* In4AlSb5 (I-4): PET-MAD-S 1.6 (machine-learned potential) arithmetic mean of the Voigt and Reuss shear moduli 21.44 GPa, VRH Young's modulus 55.39 GPa, C11 68.09 GPa, C12 29.92 GPa, C13 35.06 GPa, C33 62.48 GPa
* In2NAs (R3m): PET-OMat-S (machine-learned potential) lowest Γ-point phonon frequency excluding acoustic modes (imaginary reported as negative) 53.12 cm^-1
* PbSr₃S₄ (P4/mmm), at the lattice parameters of BaSr₃S₄: DD-r2SCANH theoretical energy gap 2.56 eV
* Al₂In₂PAs₃ (C2/m): BEEF-vdW volume 20.8 Å³/atom
* Rh2PtInB (P4/mmm), on the lattice of Rh2NiInB: DFT (r2SCAN) average nearest-neighbour interatomic distance 2.165 Å, mean bond length between the Pt site and its 2 nearest neighbours 1.943 Å
* wurtz-stannite Cu₂ZnSiS₄, at a pressure of 2.5 GPa: DFT-PBEsol lowest Γ-point phonon frequency excluding acoustic modes (imaginary reported as negative) 60.71 cm^-1, average ε∞ 7.707, static refractive index n(0) averaged over directions 2.776
* Ag₂CuSbSe₄ (I4̄2m): r2SCAN+D4 E_form -0.14 eV atom⁻¹
* Nb₂Ti₂CN₂ (Imm2): hybrid DFT (HSE06) volume 11.4 Å³/atom
* LaTi₂AlC (P4/mmm): hybrid DFT (HSE06) (remark: doubtful: the cell and its end members may not have kept one structure) energy relative to the composition-weighted average of Ti₃AlC and La₃AlC in their Pm3̄m forms 388.6 meV/atom
* ZrPtNi4 (F-43m): N12 lowest Γ-point phonon frequency excluding acoustic modes (imaginary reported as negative) 116.0 cm^-1
* AsSb₃Se₄Te₂ (Pm): HSE06+D3(BJ) theoretical energy gap 0.35 eV
* Cu₂HgBr₂ClI (P1): DFT-PBEsol reciprocal of the direction-averaged inverse hole effective mass 0.594 m_e, arithmetic mean of the Voigt and Reuss shear moduli 7.95 GPa, VRH Young's modulus 21.03 GPa, frequency of the highest optical mode at Γ in the computed cell 246.3 cm^-1, energy relative to the composition-weighted average of Cu₂HgBr₃I and Cu₂HgCl₃I in their P1 forms -0.256 meV/atom, ν (Hill average) 0.323
* ZrSe₂ (R3̄m): optB88-vdW volume 26.5 Å³/atom
* Cu₁₀AgAu (C2/m): DFT-PBEsol polycrystalline longitudinal elastic wave velocity vl 4.697 km/s, transverse sound velocity vt of the polycrystalline aggregate 2.226 km/s, Debye temperature derived from elastic moduli 323.1 K
* LaZnAsO (R3̄m): MACE-MPA-0 (machine-learned potential) E_form -1.94 eV atom⁻¹
* LiBaOH (P4/nmm): DFT (LDA) electron band mass 0.45 m_e
* VSn2S3Se3 (R3), +2.4% biaxial strain in the (0001) plane: rVV10 volume 24.5 Å³/atom
* PbSi2CGe2 (P3m1), +3% biaxial strain in the (11-20) plane: DFT-PBEsol volume 21.2 Å³/atom
* PdAgC2 (R-3m): DFT-PBEsol (remark: without LO-TO splitting) highest optical phonon frequency at Γ 683 cm^-1
* Pd₇Ga (Fm3̄m): GFN1-xTB (tight binding) arithmetic mean of the Voigt and Reuss shear moduli 18.96 GPa, VRH Young's modulus 54.46 GPa, C11 155.0 GPa, C12 135.8 GPa, C44 29.78 GPa, ν (Hill average) 0.436
* CaMg₃H₄As₄ (P2): DFT (r2SCAN) (remark: doubtful: it relaxed to a cell whose proportions differ from the given one's by over 8%) volume 19.5 Å³/atom
* LaRuIrB₂ (I4̄m2): PET-OMat-S (machine-learned potential) lowest Γ-point phonon frequency excluding acoustic modes (imaginary reported as negative) 88.42 cm^-1
* Cs₂BiOF₅ (I4mm): DFT (LDA) electron band mass 1.05 m_e
* NaTe (C2/m): PBEsol+D3 volume 28.0 Å³/atom
* CoMn7 (Fm-3m), on the lattice of CoNi7: PBEsol+DMFT max. long-lived d moment (PM state) 0.691 Bohr magnetons, highest instantaneous on-site magnetic moment of the d electrons 2.132 Bohr magnetons, mass enhancement factor 1.810
* kesterite-type Cu₂ZnGeTe₄: SevenNet-l3i5 (machine-learned potential) (remark: without LO-TO splitting) highest optical phonon frequency at Γ 209 cm^-1
* Nb₄Ni (Fmmm), at a pressure of 12 GPa: optB86b-vdW average DOS within approximately ±0.2 eV of the Fermi level 0.916 states/eV per atom
* BaPtZn₂Si (I4mm): r2SCAN+SOC theoretical energy gap 0.00 eV
* Sn₂CdS₂Se (P3m1): PET-MAD-S 1.6 (machine-learned potential) C44 21.84 GPa, ν (Hill average) 0.338, polycrystalline longitudinal elastic wave velocity vl 3.801 km/s, transverse sound velocity vt of the polycrystalline aggregate 1.879 km/s, Debye temperature derived from elastic moduli 217.5 K
* LiCdInSe₃ (Cm): DFT (LDA) volume 25.6 Å³/atom
* SnTl₂Se₂O₈ (R3̄m): DFT (LDA) volume 15.1 Å³/atom
* KAg₃ZrSe₄ (P4̄3m), +1.6% strain along the [110] axis, no transverse cell relaxation: DFT (LDA) theoretical energy gap 0.97 eV